Computed values

Calculations on Hf₀.₅Zr₀.₅O₂:Y,Ta (6.25 and 6.25 cat%, respectively) in the monoclinic P21/c phase (cell and ions relaxed to zero stress, single Hf₁₄Zr₁₄Y₂Ta₂O₆₄ SQS cell) with DFT-LDA (remark: not checked against measurements) yield a calculated band gap (counting any defect levels) of 3.53 eV.

With RPBE//rev-vdW-DF2, we obtain for splitting of Pt(CH₂CHCH₂)(CH₂CCH₂)* into co-products Pt(CH₂CHCH₂)* and CH₂CCH₂* on the (111) face of platinum (remark: this method puts whole depositions too far uphill) a surface reaction energy ΔE, each adsorbate in its own cell of -0.07 eV.

Calculations on the etch step (*O)3Si(OH) + HI(g) → (*O)3SiI + H2O(g) (HI replacing OH) on a-SiO₂ with 4.1 OH/nm² (initial first coordination shell of one Si: four O neighbors at 1.59, 1.61, 1.64, 1.65 Å, in-plane cell area 1.45 nm²) with r²SCAN+rVV10 (remark: one patch of a glass that a learned potential made; one site of one small amorphous model; the surface is metastable, as it has a lower form) yield a r(Si–I) for the newly formed bond, product of 2.42 angstrom.

With r²SCAN-D4//ωB97X-D3(BJ), we obtain for the gas-phase dissociative ionization e⁻ + ZrCp(NMe2) → ZrCp⁺ + NMe2 + 2 e⁻ (remark: not checked against measurements) a minimum energy thermochemically required for the reaction at 0 K of 9.10 eV.

Calculations on an O atom (bonded to 4 In; to 3 In without the defect; 2.64 Å from the defect) at interstitial H (charge -1; as H on metal; nearest metals In at 1.9 Å, Zn at 2.0 Å, In at 2.0 Å, Ga at 3.2 Å and In at 3.5 Å) in amorphous mixed oxide of indium, gallium and zinc in the atomic proportions 4:1:1 with HSE06 on r²SCAN geometries (remark: such values missed their lab check; a learned potential made the glass; usually not the lowest form at this charge) yield a ¹⁷O quadrupolar coupling constant C_Q of 1.40 MHz.

With r²SCAN+rVV10//rev-vdW-DF2, we obtain for AlHCl(ads) → AlH(ads) + Cl(ads) on the Ru(0001) surface (remark: the same calculation in rev-vdW-DF2 missed its lab check) a forward activation barrier from the adsorbed reactant of 0.67 eV.

With ωB97M-V//ωB97X-D3(BJ), we obtain for the gas-phase dissociative ionization e⁻ + TeH(iPr) → TeH⁺ + iPr + 2 e⁻ (remark: not checked against measurements) a minimum energy thermochemically required for the reaction at 0 K of 11.07 eV.

Calculations on the dissociative attachment process e + SiH(NiPr₂) → H + Si(NiPr₂)⁻ in the gas phase with ωB97M-V//ωB97X-D3(BJ) (remark: not checked against measurements; a ground state's spin is unsure) yield a minimum energy thermochemically required for the reaction at 0 K of 3.22 eV.

Calculations on the reaction Et2S → C4H9S* + H* (by C-H scission, with the H going to the surface's N; Et2S = diethyl sulfide) on clean (100) surface of TiN (surface cell area 1.16 nm²) with r²SCAN+rVV10 (remark: not checked against measurements) yield an energy of the adsorbed products relative to the separated reactants of 0.00 eV.

With r²SCAN+rVV10//rev-vdW-DF2, we obtain for H atom transfer from adsorbed SiH₂Br₂ to the Si-terminated Mo₃Si(110) surface, leaving SiHBr₂* (remark: the same calculation in rev-vdW-DF2 missed its lab check; it probably has a faster way to split; the top lies below the separated reactants or products) a forward activation barrier from the adsorbed reactant of 0.17 eV and a transition-state energy referenced to the vapour-phase reactant of -1.61 eV.

Calculations on the reaction BHF2* → BHF* + F* on Rh(111) with rev-vdW-DF2 (remark: this method missed its lab check; only an estimate, as no saddle converged; a reactant or product has no intact minimum) yield a transition-state energy referenced to the vapour-phase reactant of 0.09 eV.

With rev-vdW-DF2, we obtain for the reaction IrCp(CO)2* + O* → IrCp(CO)* + CO2* on Ir(111) (remark: this method missed its lab check; only an estimate, as no saddle converged) an E_TS − E_IS, with the reactants adsorbed separately as the initial state of 0.82 eV.

With hybrid DFT (HSE06), we obtain for H_i near the a-HfO₂/a-InGa₃Zn₂O₈ interface (site in a-InGa₃Zn₂O₈ at 6.3 Å from interface no. 1, bound to 1 O in the +1 state and to 1 Ga plus 1 Zn in the -1 state) (remark: one site in one model; one charge is only metastable; the glass itself may hold the carrier; includes a wider rearrangement of the stack; not converged with the cell's size; this method missed its lab check) a thermodynamic charge-state transition energy (+1/-1) measured from the valence band top of amorphous InGa₃Zn₂O₈ of 3.76 eV, a CTL (+1/-1) depth below the a-InGa₃Zn₂O₈ CBM of -0.90 eV, a thermodynamic charge-state transition energy (+1/-1) measured from the valence band top of amorphous HfO₂ of 3.38 eV and a CTL (+1/-1) depth below the a-HfO₂ CBM of 2.17 eV.

Calculations on interstitial N in HfZrO4 (Pc) (polar orthorhombic phase, Hf and Zr in alternate (001) planes, charge -2, spin 1/2, about C1 symmetry, nucleus: O with 1 Zr at 2.05 Å and 2 Hf at 2.06 to 2.19 Å, 2.44 Å from the atom with the most spin) with PBEsol on HSE06 geometries (remark: this charge is never the stable one) yield a ¹⁷O A_iso of -16.2 MHz, an anisotropic ¹⁷O hyperfine coupling constant b (A∥ = a + 2b) of -7.86 MHz, a C_Q(¹⁷O) of 1.05 MHz and a net spin within the atom's Voronoi cell of 0.050 electrons.

Calculations on O on N's site in a stack of amorphous Al₂O₃ between TiN(001) electrodes with 5.2 more O per nm² (electrode side of interface 1, 4.3 Å from the interface, 6 Ti neighbours, 8.6×10¹³ /cm²) with LAK (remark: one site in one model; not checked against measurements) yield a formation energy with E_F at the electrode Fermi level, relative to O₂ and N₂ molecules of -1.63 eV.

With optB88-vdW//rev-vdW-DF2, we obtain for the dissociation of SiCl₃OC(CH₃)(CHC(CH₃)(O))* into acac* and SiCl₃* on Si-terminated IrSi(011) (b < a < c setting) (acac: acetylacetonate) (remark: the same calculation in rev-vdW-DF2 missed its lab check) a transition-state energy referenced to the vapour-phase reactant of -0.51 eV.

Calculations on the reaction TiBr4(g) + 4 SiH2I2(g) → TiSi2(s) + 2 SiI2(g) + 4 HBr(g) + 4 HI(g) with rev-vdW-DF2 (remark: this method missed its lab check, putting depositions too far uphill) yield an E_elec(products) − E_elec(reactants) of 7.97 eV, a Δ_rG at 200 °C, p_i = 1 bar for every gas of 4.55 eV, a Δ_rG at 300 °C, p_i = 1 bar for every gas of 3.91 eV and a Δ_rG at 400 °C, p_i = 1 bar for every gas of 3.28 eV.

Calculations on a surface O atom (bonded to 3 Al; accepting an H bond from O; 2.9 Å below the adsorbate-free surface's top heavy atom) beside intact adsorbed InMe3 on a-Al₂O₃ (7.2 OH/nm²) (adsorption density 0.90 nm⁻²) with r²SCAN+rVV10 (remark: one small patch, and a learned potential made the glass; the surface is metastable, as it has a lower form; at best metastable, as a reacted form is lower; a bond of the surface opens) yield a shortest O–Al bond of 1.80 angstrom, a largest bonded O–Al distance of 1.94 angstrom and a H···A distance as acceptor A in O–H···A of 1.59 angstrom.

Calculations on a V_O defect in the vicinity of the interface between HfO₂/SiO₂ and Si₀.₇₅Ge₀.₂₅(001) coherently strained to Si (0.7 Å into the amorphous SiO2 from interface 1, the upper (001) face of Si0.75Ge0.25 against SiO2, total charge 0, reaction: Si-Si + H2 → Si-H + H-Si) with HISS (remark: one path at one site in one model; the reactants have a lower arrangement; not checked against measurements) yield an initial-state energy relative to the isolated neutral site and gas-phase H₂ of 0.45 eV.

Calculations on an O atom (bonded to 2 Ga and 1 Zn; 3.40 Å from the defect) at an O vacancy holding one H (charge +1; as H on metal; the missing O was bonded to 3 In and 1 Zn; nearest metals In at 1.8 Å, In at 2.5 Å, In at 2.8 Å, In at 2.9 Å and Zn at 3.0 Å) in amorphous InGaZnO₄ with a low mass density of 5.53 g cm⁻³ with DFT (r2SCAN) (remark: not checked against measurements; a learned potential made the glass; without the cell's charged background, about 0.2 eV higher per unit of positive charge; with the core hole its sign may differ) yield a ΔE_B(O 1s, initial state) with respect to the pristine-film O average of -0.07 eV and a ΔE_B(O 1s, initial state) with respect to the same site in the defect-free cell of 0.20 eV.

Calculations on gaseous TaCl3(StBu) (name: (tert-butanethiolato)trichlorotantalum) with ωB97M-V//ωB97X-D3(BJ) (remark: not checked against measurements) yield an adiabatic ionization potential of 6.80 eV.

With scalar-relativistic r²SCAN, we obtain for an isolated B⁰–Ni⁰ atom pair (lowest-energy spin-unrestricted solution found) a twice the total spin projection (2S_z) at 0.35 Å of 3, a twice the total spin projection (2S_z) at 0.4 Å of 3, a twice the total spin projection (2S_z) at 0.45 Å of 3, a twice the total spin projection (2S_z) at 0.5 Å of 3, a twice the total spin projection (2S_z) at 0.6 Å of 1 and a twice the total spin projection (2S_z) at 0.7 Å of 1.

With one-shot HSE06 on r²SCAN+rVV10 orbitals and geometries, we obtain for an antipolar o-ZrO₂ (001) film (Pbca, freestanding, 6 cation layers thick) (indices referred to a 10.1 × 5.3 × 5.1 Å cell, in-plane lattice parameters optimized, as-cut areas used, clean surfaces) (remark: not checked against measurements; the k-mesh can miss a band edge) an electron affinity measured from the bulk E_C to the mean of the two surface vacuum levels of 2.37 eV.

With hybrid DFT (HSE06), we obtain for Sn adatom on a freestanding SnO monolayer (remark: the defect holds the carrier little better than the perfect sheet does; such values missed their lab check) an ε(+2/+1) − E_v of 0.20 eV, an E_c − ε(+2/+1) of 3.79 eV and a position of the +2/+1 defect transition level relative to E_vac of -5.90 eV.

Calculations on an O atom (bonded to 3 Ga; 2.20 Å from the defect) at an O vacancy holding two H (charge +2; as one H on metal and a hydroxyl; the missing O was bonded to 4 Ga; nearest metals Ga at 1.8 Å, Ga at 2.1 Å, Ga at 2.2 Å, Ga at 2.4 Å and Ga at 3.3 Å) in amorphous Ga2O3 with HSE06 on r²SCAN geometries (remark: such values missed their lab check; a learned potential made the glass) yield a ¹⁷O quadrupolar coupling constant C_Q of 5.05 MHz.

Calculations on AlB2-type niobium diboride with rev-vdW-DF2 (remark: not checked against measurements) yield a formation enthalpy of -0.73 eV atom⁻¹. When it is measured, the formation enthalpy is -251 kJ/mol (298 K).

With PBE0-D3(BJ), we obtain for gaseous CuCp(N2) a total dipole moment of 1.09 D, a HOMO energy, E_HOMO of -6.12 eV, a calculated E_LUMO − E_HOMO of 4.87 eV, a zero-point correction of 240.0 kJ mol⁻¹, an entropy at 298 K and standard pressure of 352 J/(mol K) and a calculated harmonic wavenumber of the strongest IR absorption band of 2366 cm-1.

With ωB97M-V//ωB97X-D3(BJ), we obtain for the gas-phase dissociation SnCl3(NMe2)⁻ → SnCl3⁻ + NMe2 (remark: not checked against measurements) an E_diss at 0 K of 0.38 eV.

Calculations on the bond-breaking step that turns adsorbed Al(CH₃)ClI into adsorbed Al(CH₃)Cl plus iodine adatom on Al/Sc-terminated Al₃Sc(111) with rev-vdW-DF2 yield a stretched Al-I bond length in the TS geometry (bond breaking) of 3.42 angstrom, a ν_imag of the transition state (magnitude, slab frozen) of 72 cm-1, a Q_ads^TS (Bader, net) of -1.05 e and a ZPE difference between transition state and initial state of -0.01 eV.

With rev-vdW-DF2//r²SCAN+rVV10, we obtain for the reaction MoF6 → MoF5* + F* on wurtzite-type CoO(0001) surface with a bridging OH coverage of 5.7 nm⁻² (model of the native oxide of Co) (surface cell area 1.40 nm²) (remark: not checked against measurements; a structure isn't fully relaxed; other bonds change too; this method nearly closes the oxide's gap) a ΔE_rxn (separated reactants → adsorbed products, surface annealed) of -2.57 eV.

With DFT (r2SCAN), we obtain for β-phase Ga₂O₃ (C2/m) at a doping level of 1.6×10²¹ cm⁻³ (La substituting for 4.17% of the Ga atoms) (periodic array of neutral dopants, site beside 6 O, at the undoped r2SCAN lattice, site symmetry m) (remark: not checked against measurements) a lattice strain along a if the cell were freed of 0.928 %, a lattice strain along b if the cell were freed of 1.382 %, a lattice strain normal to a and b if the cell were freed of 0.638 %, a linear lattice strain per unit dopant concentration of 6.20 Å³ and a calculated shift in band-gap energy when only the dopants' lattice strain is included of -0.234 eV.

Calculations on hydrogen transfer from adsorbed CH₃CCH₂ to the N-terminated ε-TaN(10-11) surface to form adsorbed CH₂CCH₂ with rev-vdW-DF2 yield a stretched C-H bond length in the TS geometry (bond breaking) of 1.61 angstrom, a ν_imag of the transition state (magnitude, slab frozen) of 941 cm-1, a Q_ads^TS (Bader, net) of -1.38 e and a ZPE difference between transition state and initial state of -0.13 eV.